CH3F adsorbed on Co(0001) by r2SCAN+rVV10//rev-vdW-DF2 (remark: the same calculation in rev-vdW-DF2 missed its lab check on binding energies) => harmonic Gibbs free energy of adsorption at 10 Pa and 200 °C 0.67 eV, harmonic Gibbs free energy of adsorption at 10 Pa and 300 °C 0.87 eV, harmonic Gibbs free energy of adsorption at 10 Pa and 400 °C 1.05 eV
amorphous In-Ga-Zn oxide (In:Ga:Zn = 4:1:1), In atom (neighbours O at 2.10, 2.14, 2.18, 2.21 and 2.23 Å; H at 2.05 Å; nearest metal In at 3.21 Å; 2.05 Å from the defect) at an O vacancy holding two H (charge +2; as one H on metal and a hydroxyl; the missing O was bonded to 3 In and 1 Ga; nearest metals In at 2.2 Å, In at 2.2 Å, In at 2.3 Å, Ga at 2.4 Å and In at 3.1 Å) by r²SCAN (remark: not checked against measurements; a learned potential made the glass; without the cell's charged background, about 0.2 eV higher per unit of positive charge; with the core hole its sign may differ) => initial-state contribution to the In 1s binding energy shift from the average over In atoms in the defect-free film 0.08 eV, change in the atom's initial-state In 1s binding energy on introducing the defect 0.26 eV
surface reaction SiCl2OC(CH3)(CHC(CH3)(O))(ads) → acac(ads) + SiCl2(ads) on IrSi(011) with Si termination (lattice parameters b < a < c), acac: acetylacetonate by harmonic transition-state theory on r2SCAN+rVV10//rev-vdW-DF2 (remark: the same calculation in rev-vdW-DF2 missed its lab check on barriers) => base-10 logarithm of the forward reaction rate constant in s⁻¹ at 200 °C 4.6, base-10 logarithm of the forward reaction rate constant in s⁻¹ at 300 °C 6.1, base-10 logarithm of the forward reaction rate constant in s⁻¹ at 400 °C 7.1, 300 °C reverse rate constant per site at unit coverages, log10(k/s⁻¹) 3.4
cubic Sc2O3 [Ia-3], nearest-neighbor N_O–H_i pair, charge 0, C1 symmetry, local vibrational mode: the highest of 2, mainly a stretch of N-H by r²SCAN => fractional contribution of the defect's hydrogen atom to the kinetic energy of the mode 0.94, fractional contribution of the defect's nitrogen atom to the kinetic energy of the mode 0.06, angle between ⟨111⟩ and the displacement of the defect H atom 7 deg
a-GaZnO (Ga:Zn = 1:5), O atom (neighbours Zn at 1.89 Å (which has 3 O), Zn at 1.99 Å (3 O), Zn at 1.99 Å (4 O), Zn at 2.05 Å (4 O); 2.97 Å from the defect) at an O vacancy (charge +1; the missing O was bonded to 5 Zn; nearest metals Zn at 2.2 Å, Zn at 2.2 Å, Zn at 2.3 Å, Zn at 2.4 Å and Zn at 2.7 Å) by LAK on r2SCAN geometries (remark: not checked against measurements; a learned potential made the glass; it may ionize in a larger cell; this form is never the stable one in HSE06) => ¹⁷O isotropic hyperfine coupling constant -78.0 MHz, principal ¹⁷O hyperfine coupling constant of smallest magnitude -69.0 MHz, intermediate-magnitude principal value of the ¹⁷O hyperfine tensor -69.0 MHz, ¹⁷O hyperfine principal value (largest in magnitude) -96.0 MHz
Pca21-phase Hf0.5Zr0.5O2 doped with 3.12% Al and 3.12% Ga (cation-site basis) and containing 1.56% compensating O vacancies (O-site basis), stress-free boundary conditions, one quasirandom Hf15Zr15AlGaO63 simulation cell, whole-cell polarization switching that swaps polar and spacer layers by HSE06 on r2SCAN+rVV10 geometries (remark: not checked against measurements) => ferroelectric switching energy barrier 41.6 meV per formula unit
an isolated pair of neutral Na and Au atoms, lowest electronic state found, classical scattering by the repulsive part of the potential, by centre-of-mass energy by scalar-relativistic Hartree-Fock (remark: not checked against measurements) => elastic momentum-transfer cross section Q_m at 100 eV 3.81 Å², elastic momentum-transfer cross section Q_m at 300 eV 2.28 Å², elastic momentum-transfer cross section Q_m at 1000 eV 1.17 Å², elastic momentum-transfer cross section Q_m at 3000 eV 0.584 Å²
the gas-phase dissociative ionization e⁻ + RuF4 → RuF3 + F⁺ + 2 e⁻ by PBE0-D3(BJ)//ωB97X-D3(BJ) (remark: not checked against measurements) => thermodynamic threshold energy at 0 K 20.89 eV
gaseous InBr3(NCMe), name: (acetonitrile)tribromoindium by ωB97M-V//ωB97X-D3(BJ) => Br 4p component of the MO emptied upon vertical ionization 99 %, √⟨r²⟩ of the orbital emptied upon vertical ionization 1.9 Å
near-interface Si dangling bond with three C back-bonds at SiO2 on both polar faces of 4H-SiC, in model 3, distance from interface 1 0.7 Å, within 4H-SiC, (0001) Si-face in contact with SiO2 by r²SCAN (remark: one site in one model; the same calculation in HSE06 failed its lab check) => thermodynamic transition level ε(+1/0) relative to the 4H-SiC valence band maximum 1.07 eV, thermodynamic transition level ε(0/-1) relative to the 4H-SiC valence band maximum 2.44 eV
an O vacancy in amorphous InGaZnO4 of low density (5.24 g/cm³), 168-atom sample no. 2 by HISS + transition-state theory with r2SCAN prefactors (remark: a learned potential made the glass; not checked against measurements) => log D (base 10, D in cm²/s) at 100 °C with E_F pinned at the CBM and trapping in the 0 charge state -32.7, log D (base 10, D in cm²/s) at 200 °C with E_F pinned at the CBM and trapping in the 0 charge state -25.9, log D (base 10, D in cm²/s) at 300 °C with E_F pinned at the CBM and trapping in the 0 charge state -21.6, log D (base 10, D in cm²/s) at 400 °C with E_F pinned at the CBM and trapping in the 0 charge state -18.5
polar orthorhombic HfO2 (space group 29) with a cation-site C fraction of 3.12%, cell and ions relaxed to zero stress, single Hf31CO64 SQS cell, single-domain state, 1 along the long axis, 3 along P measured from the fluorite phase by LDA (remark: not checked against measurements) => C44 88 GPa, C55 93 GPa, C66 130 GPa
gas-phase reaction Bi(OEt)3 → Bi(OH)(OEt)2 + C2H4 by ωB97M(2)//PBE0-D3(BJ) (remark: not checked against measurements) => molar enthalpy of reaction, Δ_rH_m, at 298 K 56.8 kJ/mol
H in the asymmetric (10 -6 -4 1)/(8 -6 -2 -9) boundary of a 70°-misoriented hcp Ru bicrystal, minimum-energy arrangement found, solute density 7.94 atoms nm⁻² by r²SCAN (remark: the solute changed the boundary's structure; a lower structure may exist) => shortest H–Ru interatomic distance 1.80 Å, mean Bader charge on solute H -0.23 e, mean Voronoi volume V_Vor per H impurity atom 9.3 Å^3
free pair of neutral titanium and antimony atoms, lowest state found, φ defined by V(r) = (Z_1Z_2e²/4πε_0r)φ(r) by scalar-relativistic r2SCAN (remark: not checked against measurements; r2SCAN's free Ti atom has a configuration that isn't the lowest in CCSD(T)) => screening function at an interatomic distance of 1.6 Å 0.00136, screening function at an interatomic distance of 1.8 Å 0.000540, screening function at an interatomic distance of 2 Å 7.53e-05, screening function at an interatomic distance of 2.2 Å -0.000174, screening function at an interatomic distance of 2.4 Å -0.000288
the third transition state in the aqueous oxidation of the Ga-P bond of Ga(OH)2(H2O)-PH2 (a cluster model of GaP) by H2O2 with H3O⁺, 3 further explicit waters, etchant at 1 mol/L, its parts already together, multistep oxidation; at this point: Ga-O forms by B3LYP-D4/C-PCM => internuclear distance of the scissile Ga–P bond to the leaving group 2.354 Å, abs(ν_imag) 50 cm-1, forming Ga–O bond distance 2.731 Å, angle θ between the incipient bond and the bond to the leaving group (LG) 74 deg
dissociation of adsorbed SiFI2 into adsorbed SiFI and an adsorbed I atom on Ni-terminated δ-Ni2Si(100) (axes b < a < c) by harmonic transition-state theory on r2SCAN+rVV10//rev-vdW-DF2 (remark: the same calculation in rev-vdW-DF2 missed its lab check on barriers; no saddle, as the path falls straight to the products) => base-10 logarithm of the forward reaction rate constant in s⁻¹ at 200 °C 11.3, base-10 logarithm of the forward reaction rate constant in s⁻¹ at 300 °C 11.5, base-10 logarithm of the forward reaction rate constant in s⁻¹ at 400 °C 11.6
polar orthorhombic (Pca21) HfO2 with Y on 6.25% of the cation sites and Ta on 6.25% of the cation sites, film orientation (001), 0% biaxial strain, Hf28Y2Ta2O64 simulation cell, one quasi-random structure by r2SCAN+rVV10 (remark: not checked against measurements) => a-axis length 5.239 Å, lattice parameter b 5.030 Å, unit-cell edge c 5.056 Å
the reaction Mo((CH3)3CN)(N(CH3)2)2* → Mo(N(CH3)2)2* + (CH3)3CN* on Mo(111) by r2SCAN+rVV10//rev-vdW-DF2 (remark: this method puts whole depositions too far uphill) => reaction energy with each species adsorbed separately -0.40 eV
gas-phase RhCl(CO) + HI → RhHClI(CO) oxidative addition transition state, along the singlet reaction coordinate by ωB97X-D3(BJ) => r_I–H (breaking bond) 1.65 Å, I-H Mayer bond order (breaking bond) 0.85, forming Rh–I bond length 2.57 Å, Mayer bond order of the forming Rh-I bond 0.76, forming Rh–H bond length 2.27 Å, Mayer bond order of the forming Rh-H bond 0.12
the gas-phase reaction Hf(CH3)2Cp2 + SiH(OSiH3)3 → Hf(Si(OSiH3)3)(CH3)Cp2 + CH4, second reactant: a molecular model of a hydride; surface modeled: silica by transition-state theory with Eckart tunneling on ωB97M-V//ωB97X-D3(BJ) (remark: not checked against measurements) => decadic logarithm of the fraction of reactive collisions in the infinite-pressure limit at 100 °C -24.0, decadic logarithm of the fraction of reactive collisions in the infinite-pressure limit at 200 °C -20.6, decadic logarithm of the fraction of reactive collisions in the infinite-pressure limit at 300 °C -18.4, decadic logarithm of the fraction of reactive collisions in the infinite-pressure limit at 400 °C -16.8
rutile TiO2, (001) film strained 50% of the way to the lattice of SnO2, space group I-4, the ideal rutile cell's axes a ≤ b, single domain at 0 K and fixed strain by GGA-PBEsol (remark: the same calculation in r2SCAN+rVV10 missed its lab check; the field probably drives it into or near another form; undoped rutile TiO2 comes out much too soft) => ΔD/(ε_0 ΔE) normal to the film between E = ±1 MV/cm 520, P(1 MV/cm) − P(0) along the film normal 46.24 μC/cm², volumetric energy storage density (ESD) at 1 MV/cm applied across the film thickness 23.31 J/cm³
pristine Ir(111), surface Ir atom (bonded to 9 Ir, and to C and Mo of the adsorbate; 0.2 Å above the adsorbate-free surface's top heavy atom) beside reacted Mo(CO)6 (split into C4MoO4 (on Ir) and 2 × CO (on Ir)), coverage 0.98 × 10¹⁴ cm⁻² by r2SCAN on r2SCAN+rVV10 geometries (remark: other products may be lower) => ground-state QTAIM charge of Ir -0.06 e, Bader charge of Ir with the core hole (hole charge included) -0.20 e
the gas-phase protolysis MnCp2 + N2H4 → Mn(NH2NH)Cp + CpH by PBE0-D3(BJ)//ωB97X-D3(BJ) (remark: the same calculation in ωB97M-V missed its lab check on activation energies; the saddle lies below the separated products; a ground state's spin is unsure) => activation enthalpy at 298 K (from separated reactants, sextet path) 57.0 kJ/mol